First-principles data

Compound; Symmetry; Case; Functional; Remark; Result
Co2AlSi; Fm-3m, cubic; -; HSE; doubtful: it includes the strain energy of another functional's geometry; ΔHf -0.51 eV per atom
Ag4Al3; Cm, monoclinic; -; EAM (force field); -; cell volume per atom 16.7 A^3/atom
MgRh4In3; I4/mmm, tetragonal; neutral magnesium on the indium site (MgIn) (site 1 of 2), 32-atom supercell, referenced to the pure elements; GGA-PBEsol; -; formation energy 0.08 eV
TiRh8; I4/mmm, tetragonal; -; r²SCAN; -; "cell parameter a 8.094 Å; cell parameter along the c axis 3.807 Å; calculated density 11.60 g cm⁻³; average nearest-neighbor distance ⟨dNN⟩ 2.674 Å; shortest nearest-neighbor distance 2.661 Å"
ordered Hf0.5Ti0.5Se1.75Te0.25; Pm, monoclinic; -; SCAN+rVV10; doubtful: it includes the strain energy of another functional's geometry; ΔHf -1.28 eV per atom
La2Pt2Ge3; P2_1/m, monoclinic; silicon substitutional on germanium (SiGe) (3-fold site), site fraction 1/12; GGA-PBEsol; -; substitution energy 0.00 eV
MgAlScCd; I4/mmm; -; r2SCAN-L; -; cell volume per atom 20.0 A^3/atom
Cu2BiInSe4; I-42m, tetragonal; titanium substitutional on bismuth (TiBi), site fraction 1/4; r2SCAN+D3(BJ); -; "net spin magnetization integrated over the cell 1 Bohr magnetons; maximum local spin moment 0.881 Bohr magnetons"
CaZr4Zn5; P4/mmm, tetragonal; -; GAM; doubtful: it includes the strain energy of another functional's geometry; ΔHf -0.14 eV per atom
CrAl; -; film, in (110) orientation,, ca. 11 Å thick, outermost aluminum exchanged for zinc; GGA-PBEsol; doubtful; WF 4.22 eV
Y2Ni2Ga; Immm, orthorhombic; -; GGA-PBEsol; -; density of states within about 0.4 eV of the Fermi energy 0.773 states/eV per atom
ZrSb; Cmcm, orthorhombic; neutral zirconium monovacancy (VZr) (10-fold site), calculated in a cell of 36 atoms; r²SCAN; -; density of states within about 0.4 eV of the Fermi energy 0.594 states/eV per atom
SrPdTe; P-6m2, hexagonal; neutral tellurium monovacancy (VTe) (site 2 of 2), 36-atom supercell, referenced to the pure elements; HSE; doubtful: it includes the strain energy of another functional's geometry; formation energy 3.68 eV
(11-20) Ti2TaNbC3 surface; R3m, rhombohedral; 4.6-Å-thick slab; r2SCAN+SOC; -; WF 3.54 eV
Pd3AuTe8; C2/m, monoclinic; arsenic substitutional on gold (AsAu), site fraction 1/4; r2SCAN-L; -; density of states within about 0.4 eV of the Fermi energy 0.498 states/eV per atom
Mg2Ni3Si Laves phase; -; neutral nickel on the silicon site (NiSi), calculated in a cell of 24 atoms; r²SCAN; -; density of states within about 0.4 eV of the Fermi energy 0.593 states/eV per atom